With transition-state theory on r²SCAN+rVV10, we obtain for the reaction [C8H17S]* + Hf(NMe2)4 → NMe2* + [C8H17S]Hf(NMe2)3 (Hf(NMe2)4 = tetrakis(dimethylamido)hafnium) at a full inhibitor layer of 1-octanethiol (bound by OctSH + OH* → C8H17S* + H2O; 4.2 per nm²), less one molecule per cell, on OH-terminated amorphous HfO2 (6.7 OH nm⁻²) (lateral cell area 1.19 nm², under 10 Pa of gas) (remark: not checked against measurements; from a constrained structure, not a true saddle; one patch of a glass that a learned potential made; the products lie above the transition state; the separated products may be too high; with estimated vibrations) a log10 of the net rate per site in s⁻¹, ignoring competing reactions (150 °C) of -8.4, a log10 of the net rate per site in s⁻¹, ignoring competing reactions (250 °C) of -8.2 and a log10 of the net rate per site in s⁻¹, ignoring competing reactions (350 °C) of -8.2. With r²SCAN+rVV10, we obtain for bis(ethylcyclopentadienyl)ruthenium adsorbed on a full inhibitor layer of (dimethylamino)dimethyl(octyl)silane (bound by SiMe2(nOct)(NMe2) → SiC12H28N* + ½ H2; 1.3 per nm²), less one molecule per cell, on clean Cu(111) (lateral cell area: 1.48 nm²) a shortest distance from the molecule's H to the surface's Cu of 2.34 Å, a height of the precursor's Ru above the undisturbed layer's top heavy atom of -0.1 Å and a net Bader charge of the adsorbed molecule of -0.08 e. Calculations on the reaction Mo(PhEt)2 → Mo(PhEt)* + PhEt (Mo(PhEt)2 = bis(ethylbenzene)molybdenum) on OH-terminated amorphous SiO2 (4.1 OH nm⁻²) (lateral cell area 1.45 nm², under 10 Pa of gas) with transition-state theory on rev-vdW-DF2//r²SCAN+rVV10 (remark: this method missed its lab check on sticking probabilities; a lower path may exist; from a constrained structure, not a true saddle; one patch of a glass that a learned potential made; the slab has a lower form; with estimated vibrations) yield a log10 of the net rate per site in s⁻¹, ignoring competing reactions (150 °C) of -17.5. Calculations on MoCl5 adsorbed on a full inhibitor layer of benzaldehyde (bound by benzaldehyde → benzaldehyde*; 2.2 per nm²) on bare TiN(100) (1.78 nm² cell) with rev-vdW-DF2//r²SCAN+rVV10 (remark: not checked against measurements) yield a molecular adsorption energy (negative if bound) of -3.56 eV. With transition-state theory on optB88-vdW//r²SCAN+rVV10, we obtain for tricarbonyl(trimethylenemethane)ruthenium adsorbed on a full inhibitor layer of butylamine (bound by BuNH2 → C4H10N* + ½ H2; 2.5 per nm²) on clean Ru(0001) (lateral cell area 1.57 nm², under 10 Pa of gas) (remark: not checked against measurements; it binds more strongly between the inhibitors; with estimated vibrations) a log10 of the equilibrium fractional coverage by the intact molecule, ignoring reactions (250 °C) of -6.7. Calculations on the reaction MoF6 → MoF5* + F* at a full inhibitor layer of butylphosphonic acid (bound by BuPO3H2 → PC4H10O3* + ½ H2; 5.4 per nm²) on clean W(110) (lateral cell area: 1.48 nm²) with r²SCAN+rVV10 (remark: not checked against measurements; from a constrained structure, not a true saddle; the inhibitors move aside, over an unknown barrier; the top may be a constrained point on the way into the layer) yield a transition-state energy (relative to the separated reactants) of -0.64 eV and a shift of the transition-state energy by the inhibitor (inhibited less uninhibited surface, each at its best site) of 2.60 eV. With transition-state theory on optB88-vdW//r²SCAN+rVV10, we obtain for (tert-butylimido)tris(dimethylamido)tantalum adsorbed on a full inhibitor layer of aniline (bound by aniline → C6H6N* + ½ H2; 2.6 per nm²) on clean Mo(110) (lateral cell area 1.54 nm², under 10 Pa of gas) (remark: not checked against measurements; with estimated vibrations) a log10 of the equilibrium fractional coverage by the intact molecule, ignoring reactions (250 °C) of -6.0.